Computed values

Crystal	System	Theory	Remark	Result
reaction MoH2(EtCp)2* → MoH2(cyclo[C(CHCH3)CHCHCHCH])(EtCp)* + H* on Mo(110) precovered with 1.7 (EtCp) per nm²	slab area 1.75 × 10⁻¹⁴ cm² per cell	r2SCAN+rVV10//rev-vdW-DF2	the same calculation in rev-vdW-DF2 missed its lab check on clean surfaces' barriers	energy of the transition state relative to the gas-phase reactant -3.63 eV; energy of the transition state less that on the clean surface, both relative to the gas 1.30 eV
*(CH3)2NNH2 → *CH3N(CH2)NH2 + *H on Ru(0001) predosed with chlorine to 5.9 atoms nm⁻²	slab area 1.02 × 10⁻¹⁴ cm² per cell	r2SCAN+rVV10//rev-vdW-DF2	the same calculation in rev-vdW-DF2 missed its lab check on clean surfaces' barriers; any barrier to entering the layer is left out	energy of the transition state relative to the gas-phase reactant -1.17 eV
the reaction (CH3)2NNH2* → CH3N(CH2)NH2* + H* on Ir(111) precovered with 2.9 CH2CHCH2 per nm²	1.03 nm² cell	optB88-vdW//rev-vdW-DF2	the same calculation in rev-vdW-DF2 missed its lab check on clean surfaces' barriers; the layer rearranges into a higher form than its reference, and a lower one may exist; any barrier to entering the layer is left out	energy of the transition state relative to the gas-phase reactant -0.38 eV